Computed values

When Se_Si at the (0001) I3 (T2) stacking fault in hexagonal Si (P6$_3$/mmc) (in the q = 0 charge state) is calculated with PBEsol on rescaled r²SCAN geometries (VASP) (remark: not checked against measurements), the segregation energy at the site closest to the fault plane (negative = bound) is 0.089 eV and the E$_{seg}$ at the most stable site near the fault, negative for binding is -0.017 eV.
We ran PBEsol on HSE06 geometries on C$_{\mathrm{Si}}$-Ge$_{\mathrm{Si}}$ in alpha-quartz SiO$_2$ (charge -1, spin 1/2, about C1 symmetry, nucleus: Ge with 4 O at 1.80 to 2.00 Å, part of the defect and with the most spin) (remark: this charge is never the stable one) and found that its germanium-73 quadrupole coupling constant (QCC) is 32.7 MHz and its Voronoi atomic spin population ρ is 0.424 electrons.
We ran DFT-PBEsol on an isolated molybdenum adatom on the clean (0001) face of alpha-phase Al$_2$O$_3$ (non-reacted adsorption configuration) (remark: the same calculation in r2SCAN+rVV10 missed its lab check) and found that its single-atom adsorption strength relative to the gas-phase atom (higher = more strongly bound) is 1.59 eV.
When the 11 O atoms (those within 4 Å of the defect) at an O vacancy (charge +2; the missing O was bonded to 2 In and 1 Zn; nearest metals In at 2.0 Å, In at 2.1 Å, Zn at 2.8 Å, Zn at 3.5 Å and Ga at 3.6 Å) in glassy InGaZnO$_4$ is calculated with DFT (r2SCAN) (remark: not checked against measurements; a learned potential made the glass; includes a lasting rearrangement of the glass; without the cell's charged background, about 0.2 eV higher per unit of positive charge), the site-averaged initial-state O 1s CLBE shift relative to the same sites without the defect is 0.15 eV.
We ran ωB97M-V/SMD//B3LYP-D4 on Si(OH)F$_2$–CH$_3$ + HF (aqueous Si–C cleavage, low-k organosilicate cluster model) (explicit solvation by 3 further H2O, 1 mol dm⁻³ etchant, by an associative mechanism) (remark: this method missed its lab check; the change with temperature is unreliable) and found that its largest free energy barrier at 80 °C measured from the reactants or any preceding minimum is 157.2 kJ/mol and its log10 of the Eyring rate constant per bond (s⁻¹) at 80 °C and 1 M etchant is -10.4.
We ran ωB97M-V//ωB97X-D3(BJ) on gaseous As(OH)2 (name: dihydroxoarsenic) and found that its As 4p character of the excess-electron orbital in the relaxed anion is 91 %, its O 2p character of the excess-electron orbital in the relaxed anion is 5 % and its RMS radius of the excess-electron orbital in the relaxed anion is 1.8 angstrom.
We ran transition-state theory on rev-vdW-DF2//r²SCAN+rVV10 on (diisopropylamino)silane adsorbed on a full inhibitor layer of aniline (bound by aniline → C6H6N* + ½ H2; 1.9 per nm²), less one molecule per cell, on clean Ru(0001) (1.57 nm² of surface per supercell) (remark: not checked against measurements; with estimated vibrations) and found that its activation energy for molecular desorption from the Arrhenius equation at 250 °C is 3.30 eV, its 150 °C rate constant for desorption as the intact molecule, as log10(k/s⁻¹) is -21.3, its 250 °C rate constant for desorption as the intact molecule, as log10(k/s⁻¹) is -13.8 and its 350 °C rate constant for desorption as the intact molecule, as log10(k/s⁻¹) is -8.7.
We ran DFT-PBEsol on the [001] step on the (110) surface of MoSi$_2$ (C11b structure, unreconstructed, one layer high, from the vicinal (210) surface with terraces 6.8 Å wide, mean over the Si atoms with 6 neighbours within 3.13 Å) and found that its z − z$_{bulk}$ (z along the outward normal of the vicinal surface) is -0.02 angstrom and its average bond length change relative to bulk is -0.4 %.
When Na$_{\mathrm{Hf}}$ in monoclinic HfO$_2$ (P2$_1$/c) (spin magnetic moments of 1 and 0 μB in charge states -2 and -3, respectively) is calculated with hybrid DFT (HSE06) (remark: one charge is never the lowest (negative U); from an extrapolated curve; such values missed their lab check), the energy released on relaxing charge state -2 from the equilibrium geometry of charge state -3 to its own is 1.32 eV and the dimensionless Huang–Rhys coupling constant S for the defect relaxing in charge state -2 from its charge -3 geometry is 40.
When a (0001) slab in vacuum with 2 cation layers cleaved from bulk wurtzite GaN (space group P6_3mc) (2×2 cell, with 1 × (N³⁻ added on the positive face and N³⁻ taken off on the negative face) per 35 Å² cell, faces named by its polarization as cut) is calculated with r²SCAN+rVV10 (remark: not checked against measurements; the film left that phase as it relaxed, and what it became depends on the search; the phase may yet survive in DFT), the average bond distance in metal layer 1 counting from the positively polarised surface is 1.931 angstrom and the average bond distance in metal layer 2 counting from the positively polarised surface is 1.920 angstrom.
We ran scalar-relativistic r²SCAN on the Tl–Pb pair (neutral atoms, isolated) (lowest-energy state found, with respect to the isolated atoms) (remark: not checked against measurements) and found that its interaction energy at a separation of 0.45 Å is 8527.9 eV, its interaction energy at a separation of 0.5 Å is 5977.5 eV, its interaction energy at a separation of 0.6 Å is 3201.1 eV, its interaction energy at a separation of 0.7 Å is 1840.8 eV, its interaction energy at a separation of 0.8 Å is 1099.6 eV and its interaction energy at a separation of 0.9 Å is 678.5 eV.
We ran hybrid DFT (HSE06) on V$_{\mathrm{Zr}}$ in monoclinic HfZrO$_4$ (Pc) (polar orthorhombic phase, Hf and Zr in alternate (001) planes, charge -3, spin 1/2, about C1 symmetry, nucleus: Zr with 7 O at 2.01 to 2.28 Å, 2.13 Å from the atom with the most spin) (remark: this charge is never the stable one; the isotropic part is numerically unsure by about 3 MHz; the isotropic part lacks core polarization) and found that its zirconium-91 principal hyperfine coupling (smallest in magnitude) is 8.90 MHz, its ⁹¹Zr hyperfine interaction tensor eigenvalue of second-largest magnitude is 12.4 MHz and its largest-magnitude principal value of the ⁹¹Zr hyperfine tensor is 12.8 MHz.
We ran r²SCAN ΔSCF on r²SCAN+rVV10 geometries on a Cl atom (in Cl2Si; bonded to Si, and to Ir of the surface) of reacted Si2Cl6 (split into Cl2Si (on Ir), Cl3Si (on Ir) and Cl (on Ir)) on clean Ir(111) (adsorbate coverage of 0.98 per nm²) (remark: its lab check passed, but had no case like this; other products may be lower) and found that its BE(Cl 2p3/2) relative to the Fermi edge with single-line experimental calibration is 198.75 eV.
When P$_{\mathrm{i}}$ in bixbyite Sc$_2$O$_3$ is calculated with r²SCAN with HSE06 band edges (remark: a lower state may be missing; the guest may have taken a host atom's site; the host's gap may be too narrow), the charge-state transition level (3−/−) referenced to the VBM is 4.55 eV and the charge-state transition level (3−/−) under the CBM is 1.14 eV.
When an O atom (bonded to Ti of the surface) of the adsorbed product of the step RuO4 → RuO3* + O* on clean (100) surface of TiN (adsorbate coverage of 0.86 per nm²) is calculated with PBEsol ΔSCF on r²SCAN+rVV10 geometries (remark: its lab check passed, but had no case like this; may be in another magnetic state; the product may have lower forms), the BE(O 1s) relative to the Fermi edge with single-line experimental calibration is 528.91 eV.
We ran optB88-vdW//rev-vdW-DF2 on NH$_2$N(ads) → NHN(ads) + H(ads) on the Mo(111) surface (remark: the same calculation in rev-vdW-DF2 missed its lab check) and found that its activation barrier relative to the adsorbed reactant is 0.83 eV.
When interstitial Ru in monoclinic ZrO2 (P21/c) (in the lowest form on its migration path) is calculated with hybrid DFT (HSE06) (remark: a rival form or path lies close; not checked against measurements), the trace of the relaxation volume tensor for q = +1, E$_F$ at the VBM is 8.6 Å3 and the relaxation volume in charge state +1 with the Fermi level at the conduction band minimum is 8.1 Å3.
When gaseous 1,2,4,5-C6H2F4⁺ (doublet, cation of: 1,2,4,5-tetrafluorobenzene) is calculated with ωB97X-D3(BJ), the carbon–fluorine bond length is 1.295 angstrom, the shortest bond distance r(C–C) is 1.379 angstrom, the length of the longest carbon–carbon bond is 1.451 angstrom and the carbon–hydrogen bond length is 1.084 angstrom.